Simulation summary

r2SCAN+rVV10 predicts that the reaction Hf(NO3)4 → Hf(NO3)3* + NO3* on a-HfO$_2$ with an OH site density of 6.7 sites/nm² (simulation cell cross-section 1.19 nm²) (remark: this method missed its lab check on barriers; a higher saddle may lie on the way; one patch of a glass that a learned potential made) has an E$_{TS}$ relative to the separated reactants of -2.28 eV.
ωB97M-V//r2SCAN+rVV10 predicts that the reaction [C6H6N]* + Mo(CO)6 → [C6H6N]Mo(CO)5* + CO at a full inhibitor layer of aniline (bound by aniline + OH* → C6H6N* + H2O; 4.5 per nm²), less one molecule per cell, on a-Al$_2$O$_3$ with an OH site density of 7.2 sites/nm² (simulation cell cross-section 1.11 nm²) (remark: not checked against measurements; one patch of a glass that a learned potential made; the slab has a lower form) has an E$_{TS}$ relative to the separated reactants of 1.05 eV, a ΔE‡ (from the adsorbed state) of 1.55 eV, an energy of the adsorbed products relative to the separated reactants of 0.21 eV and a reaction energy to the fully separated products, referenced to the separated reactants of 0.22 eV.
optB88-vdW//r2SCAN+rVV10 predicts that the reaction [C5H14NSi]* + GaMe3 → Me* + [C5H14NSi]GaMe2* (GaMe3 = trimethylgallium) at a full inhibitor layer of (dimethylamino)trimethylsilane (bound by SiMe3(NMe2) → SiC5H14N* + ½ H2; 2.0 per nm²) on clean (110) facet of Mo (simulation cell cross-section 1.54 nm²) (remark: not checked against measurements; from a constrained structure, not a true saddle) has an E$_{TS}$ relative to the separated reactants of 0.20 eV and a ΔE‡ (from the adsorbed state) of 0.71 eV.
r2SCAN+rVV10 gives the reaction HfCl4 → HfCl3* + Cl* at a full inhibitor layer of (dimethylamino)trimethylsilane (bound by SiMe3(NMe2) + H* → SiC3H9* + C2H7N; 2.8 per nm²) on model native oxide of Cu: Cu$_2$O(100), bridging OH coverage 5.6 per nm² (simulation cell cross-section 1.43 nm²) (remark: not checked against measurements) an E$_{TS}$ relative to the separated reactants of 0.52 eV, a ΔE‡ (from the adsorbed state) of 0.87 eV and a change in transition-state energy on inhibition, inhibited minus uninhibited, most favourable site on each surface of 1.75 eV.
optB88-vdW//r2SCAN+rVV10 gives the reaction MoCp2H2 → MoH(C5H5)2* + H* (MoCp2H2 = bis(cyclopentadienyl)dihydridomolybdenum) at a full inhibitor layer of acetic acid (bound by AcOH → C2H3O2* + ½ H2; 7.4 per nm²), less one molecule per cell, on clean (110) facet of W (simulation cell cross-section 1.48 nm²) (remark: not checked against measurements; from a constrained structure, not a true saddle; its electronic state is in doubt; the inhibitors move aside, over an unknown barrier) an E$_{TS}$ relative to the separated reactants of 2.90 eV, a ΔE‡ (from the adsorbed state) of 3.46 eV and a change in transition-state energy on inhibition, inhibited minus uninhibited, most favourable site on each surface of 7.17 eV.
rev-vdW-DF2//r2SCAN+rVV10 gives the reaction Hf(NMe2)4 → C8H23HfN4* + H* (by C-H scission; Hf(NMe2)4 = tetrakis(dimethylamido)hafnium) at a full inhibitor layer of hexamethyldisilazane (bound by SiMe3(NHSiMe3) → Si2C6H18N* + ½ H2; 1.9 per nm²) on bare Ru(0001) (1.57 nm² cell) (remark: not checked against measurements; other bonds change too) an E$_{TS}$ relative to the separated reactants of 0.31 eV, a ΔE‡ (from the adsorbed state) of 0.84 eV, a change in transition-state energy on inhibition, inhibited minus uninhibited, most favourable site on each surface of 3.15 eV and an energy of the adsorbed products relative to the separated reactants of -0.56 eV.
rev-vdW-DF2//r2SCAN+rVV10 gives the reaction [C2F3O2]* + Ru(tmm)(CO)3 → [C2F3O2]Ru(tmm)(CO)2* + CO (Ru(tmm)(CO)3 = tricarbonyl(trimethylenemethane)ruthenium) at a full inhibitor layer of CF3COOH (bound by CF3COOH + OH* → C2O2F3* + H2O; 3.4 per nm²), less one molecule per cell, on a-SiO$_2$ with an OH site density of 4.1 sites/nm² (simulation cell cross-section 1.45 nm²) (remark: not checked against measurements; an unconfirmed saddle; one patch of a glass that a learned potential made; the slab has a lower form) an E$_{TS}$ relative to the separated reactants of 1.32 eV and a ΔE‡ (from the adsorbed state) of 1.85 eV.
optB88-vdW//r2SCAN+rVV10 predicts that the reaction N-H* + HfCl4 → N-HfCl3* + HCl at a full inhibitor layer of HCOOH (bound by HCOOH + NH2* → CHO2* + NH3; 4.3 per nm²) on amorphous Si$_3$N$_4$ with surface densities of 4.3 NH$_2$ and 4.3 NH per nm² (simulation cell cross-section 1.16 nm²) (remark: not checked against measurements; its edge-sharing tetrahedra may be unusually reactive; one patch of a glass that a learned potential made; the slab has a lower form) has an E$_{TS}$ relative to the separated reactants of 0.15 eV, a ΔE‡ (from the adsorbed state) of 1.72 eV, a change in transition-state energy on inhibition, inhibited minus uninhibited, most favourable site on each surface of 1.37 eV and a reaction energy to the fully separated products, referenced to the separated reactants of 0.09 eV.
optB88-vdW//r2SCAN+rVV10 gives the reaction C4H9S* + H2O → BuSH + OH* at a full inhibitor layer of butanethiol (bound by BuSH → C4H9S* + ½ H2; 6.1 per nm²) on bare Cu(111) (1.48 nm² cell) (remark: r2SCAN+rVV10 missed its lab check on layers' densities and losses; a higher saddle may lie on the way) an E$_{TS}$ relative to the separated reactants of 0.87 eV and a max ΔE‡ from a minimum on the path of 0.72 eV.
r2SCAN+rVV10 gives the reaction MoCl5 → MoCl4* + Cl* at a full inhibitor layer of acetic acid (bound by AcOH + OH* → C2H3O2* + H2O; 3.9 per nm²) on a-Ta$_2$O$_5$ with an OH site density of 4.7 sites/nm² (simulation cell cross-section 1.27 nm²) (remark: not checked against measurements; a lower path may exist; one patch of a glass that a learned potential made; the reference layer relaxed to a lower form; the slab has a lower form; the top may be a constrained point on the way into the layer) an E$_{TS}$ relative to the separated reactants of -0.10 eV.
rev-vdW-DF2 on r2SCAN+rVV10 geometries gives the reaction Si-O + H2O → Si-OH + H-O of one molecule with one Si-O bond in amorphous SiOCN with 11% H (modelled as Si40O40N18C10H14) (mean over 3 typical bonds) (remark: barely checked against measurements; the glass is a bond-switching model; probably about 0.2 eV too low, to judge by coupled cluster on molecules; at some sites the attacked bond doesn't fully break) a relative TS energy ΔE$_{TS}$ (w.r.t. the gas-phase reactant and guest-free glass) of 1.47 eV and an E$_{TS}$ − E(lowest state of the molecule beside the bond) of 2.03 eV.
r2SCAN+rVV10 gives the reaction P-O + H2 → P-H + H-O of one molecule with one P-O bond in Si$_{32}$P$_4$O$_{74}$ model of phosphosilicate glass with one phosphorus atom per eight silicon atoms (mean value for 3 representative bonds) (remark: barely checked against measurements; the glass is a bond-switching model; probably about 0.2 eV too low, to judge by coupled cluster on molecules; the H passes by way of another atom; at some sites a higher saddle may lie on the way) a relative TS energy ΔE$_{TS}$ (w.r.t. the gas-phase reactant and guest-free glass) of 2.30 eV and an E$_{TS}$ − E(lowest state of the molecule beside the bond) of 2.32 eV.
r2SCAN on r2SCAN+rVV10 geometries gives the reaction Si-CH3 + H2O → Si-OH + CH4 of one molecule with one Si-CH3 bond in OSG network (SiCOH) of composition Si$_{27}$C$_{18}$O$_{45}$H$_{54}$ with 1.5 silicon atoms per CH3 group (scission of a representative 1.83 Å bond, with 3 O and 1 C around the attacked silicon and 3 H and 1 Si around the leaving carbon, whose other bonds lie 108°, 111° and 113° from it) (remark: barely checked against measurements; the glass is a bond-switching model; probably about 0.2 eV too low, to judge by coupled cluster on molecules) a relative TS energy ΔE$_{TS}$ (w.r.t. the gas-phase reactant and guest-free glass) of 1.96 eV and an E$_{TS}$ − E(lowest state of the molecule beside the bond) of 2.27 eV.
r2SCAN+rVV10 predicts that the reaction Si-N + HF → Si-F + H-N of one molecule with one Si-N bond in a-Hf$_2$Si$_2$O$_5$N$_2$ (one site selected as typical, initial bond length 1.7 Å, attacked Si linked to 2 O and 2 N, leaving-group N to 3 Si at 122° and 123° to the bond being broken) (remark: barely checked against measurements; a learned potential made the glass; probably about 0.2 eV too low, to judge by coupled cluster on molecules; the search is unsure in glasses with a metal; the attacked bond doesn't fully break; a higher saddle may lie on the way) has a relative TS energy ΔE$_{TS}$ (w.r.t. the gas-phase reactant and guest-free glass) of 0.89 eV.
PBE0-D3(BJ) on r2SCAN+rVV10 geometries predicts that the reaction P=O + NH3 → P(NH2)-OH of one molecule with one P=O bond in B- and P-doped silica glass with B:P:Si = 3:2:14 (simulated as Si$_{28}$B$_6$P$_4$O$_{75}$) (at one representative 1.45 Å bond, attacked P with P–O bond lengths of 1.45, 1.57, 1.57 and 1.60 Å, double-bonded O bound to 1 P) (remark: barely checked against measurements; the glass is a bond-switching model; probably about 0.2 eV too low, to judge by coupled cluster on molecules) has a relative TS energy ΔE$_{TS}$ (w.r.t. the gas-phase reactant and guest-free glass) of 1.48 eV.
PBE0-D3(BJ) on r2SCAN+rVV10 geometries gives the reaction Si-OH + H2O → Si-OH + H2O of one molecule with one Si-OH bond in amorphous SiO$_2$ containing one OH for every six silicon atoms (simulated as Si$_{36}$O$_{75}$H$_6$) (at one typical 1.62 Å bond of the attacked SiO4 unit, leaving O attached to 1 H and 1 Si, its other bond at 118° to this one) (remark: barely checked against measurements; the glass is a bond-switching model; probably about 0.2 eV too low, to judge by coupled cluster on molecules; the highest of 2 saddles) a relative TS energy ΔE$_{TS}$ (w.r.t. the gas-phase reactant and guest-free glass) of 1.00 eV and an E$_{TS}$ − E(lowest state of the molecule beside the bond) of 1.46 eV.
r2SCAN+rVV10 predicts that the reaction Si-O + H2O → Si-OH + H-O of one molecule with one Si-O bond in carbon-doped oxide (SiCOH) with one CH3 per Si (amorphous Si$_{22}$C$_{22}$O$_{33}$H$_{66}$ model) (mean value for 3 representative bonds) (remark: barely checked against measurements; the glass is a bond-switching model; probably about 0.2 eV too low, to judge by coupled cluster on molecules) has a relative TS energy ΔE$_{TS}$ (w.r.t. the gas-phase reactant and guest-free glass) of 1.26 eV and an E$_{TS}$ − E(lowest state of the molecule beside the bond) of 1.61 eV.
rev-vdW-DF2//r2SCAN+rVV10 gives the reaction MoOCl4 → MoCl4* + O* on clean (110) facet of Ta (simulation cell cross-section 1.23 nm²) (remark: r2SCAN+rVV10 missed its lab check on barriers; a higher saddle may lie on the way) an E$_{TS}$ relative to the separated reactants of -7.37 eV and a max ΔE‡ from a minimum on the path of 0.36 eV.
PBE0-D3(BJ) on r2SCAN+rVV10 geometries predicts that the reaction Si-N + HCl → Si-Cl + H-N of one molecule with one Si-N bond in a-SiCN:H with 39 at.% H (modeled as Si$_{36}$N$_{22}$C$_{28}$H$_{54}$) (a single 1.77 Å bond taken as typical, Si under attack has 3 Si–N and 1 Si–C bonds, leaving N bridges 3 Si with angles of 118° and 122° to the attacked bond) (remark: barely checked against measurements; the glass is a bond-switching model; probably about 0.2 eV too low, to judge by coupled cluster on molecules; the highest of 2 saddles) has a relative TS energy ΔE$_{TS}$ (w.r.t. the gas-phase reactant and guest-free glass) of 0.29 eV.
optB88-vdW//r2SCAN+rVV10 predicts that the reaction MoO2Cl2 → MoO2Cl* + Cl* at a full inhibitor layer of butanethiol (bound by BuSH + OH* → C4H9S* + H2O; 5.2 per nm²), less one molecule per cell, on a-InGaZnO$_4$ with an OH site density of 6.9 sites/nm² (simulation cell cross-section 1.16 nm²) (remark: not checked against measurements; one patch of a glass that a learned potential made; the slab has a lower form; the top may be a constrained point on the way into the layer) has an E$_{TS}$ relative to the separated reactants of -0.61 eV.
r2SCAN on r2SCAN+rVV10 geometries predicts that the reaction Al-N + NH3 → Al-NH2 + H-N of one molecule with one Al-N bond in a-AlN (for one 1.9 Å bond chosen as representative, with 4 N around the Al under attack and 4 Al around the leaving N, at 112°, 116° and 121° to the bond) (remark: barely checked against measurements; a learned potential made the glass; other bonds change too; probably about 0.2 eV too low, to judge by coupled cluster on molecules; the search is unsure in glasses with a metal; the attacked bond doesn't fully break) has a relative TS energy ΔE$_{TS}$ (w.r.t. the gas-phase reactant and guest-free glass) of 4.46 eV.
r2SCAN+rVV10 predicts that the reaction Si-F + H2O → Si-OH + HF of one molecule with one Si-F bond in fluorosilicate glass (SiOF) with 7 atomic percent fluorine (model composition Si$_{36}$F$_8$O$_{68}$) (one 1.58 Å bond sampled as typical, leaving F initially bonded to 1 Si, attacked Si lying 1.58 Å from its F neighbour and 1.60, 1.61 and 1.61 Å from its three O neighbours) (remark: barely checked against measurements; the glass is a bond-switching model; probably about 0.2 eV too low, to judge by coupled cluster on molecules) has a relative TS energy ΔE$_{TS}$ (w.r.t. the gas-phase reactant and guest-free glass) of 0.86 eV and an E$_{TS}$ − E(lowest state of the molecule beside the bond) of 0.93 eV.
PBE0-D3(BJ) on r2SCAN+rVV10 geometries predicts that the reaction Si-O + H2O → Si-OH + H-O of one molecule with one Si-O bond in a-La$_2$Si$_2$O$_7$ (scission of one typical 1.64 Å bond, first shell of attacked Si: 4 O, of departing O: 1 Si + 2 La, O-centered angles involving this bond 95° and 118°) (remark: barely checked against measurements; a learned potential made the glass; other bonds change too; probably about 0.2 eV too low, to judge by coupled cluster on molecules; the search is unsure in glasses with a metal; the highest of 3 saddles; a higher saddle may lie on the way) has a relative TS energy ΔE$_{TS}$ (w.r.t. the gas-phase reactant and guest-free glass) of 1.32 eV.